LDA gives trigonal K₂Sn₂PSb [#156] a hole mass (harmonic mean over directions) of 0.250 m_e.
AM05 predicts that hexagonal LiSr₂AgAs₂ (lithium strontium silver arsenide) [#187] (remark: doubtful: the gap is so narrow that the bands may be inverted) has a hole mass (harmonic mean over directions) of 0.059 m_e.
r²SCAN predicts that trigonal LiHgSBr [#156] (remark: doubtful) has a hole mass (harmonic mean over directions) of 0.200 m_e.
rVV10 predicts that Hf3TeSe5 [P31m] has a hole mass (harmonic mean over directions) of 0.239 m_e, a shear modulus (Hill average) of 21.68 GPa, a Young's modulus (Hill average) of 53.38 GPa, an elastic constant C11 of 103.3 GPa and an elastic constant C12 of 21.83 GPa.
GGA-PBEsol predicts that orthorhombic MgCu₂SiS₂Se₂ [#42] has a hole mass (harmonic mean over directions) of 0.463 m_e, a shear modulus (Hill average) of 26.93 GPa, a Young's modulus (Hill average) of 72.15 GPa, a Poisson's ratio (Hill average) of 0.340 and a longitudinal speed of sound in a polycrystal of 5.135 km/s.
AK13 predicts that tetragonal CsMg₂Cd₂As₃ (cesium magnesium cadmium arsenide) [#99] has a hole mass (harmonic mean over directions) of 0.733 m_e.
AM05 gives monoclinic Cs₄AuAgAs₂ (cesium gold silver arsenide) [#12] a hole mass (harmonic mean over directions) of 0.989 m_e.
r²SCAN predicts that rhombohedral Cd₄HgSeTe₄ [#160] has a hole mass (harmonic mean over directions) of 0.132 m_e.
r²SCAN gives rhombohedral TlTaF₆ (thallium tantalum fluoride) [#148] (remark: doubtful) a hole mass (harmonic mean over directions) of 1.020 m_e.
GLLB-SC predicts that monoclinic MgHgS₂ (magnesium mercury sulfide) [#8] (remark: doubtful) has a hole mass (harmonic mean over directions) of 1.294 m_e.
GGA-PBEsol gives BeCd4Te5 [I-4] a hole mass (harmonic mean over directions) of 0.198 m_e.
GGA-PBEsol gives rhombohedral SnTl₂Se₂O₈ [#166] (remark: doubtful: two programs disagree under PBEsol) a hole mass (harmonic mean over directions) of 2.371 m_e.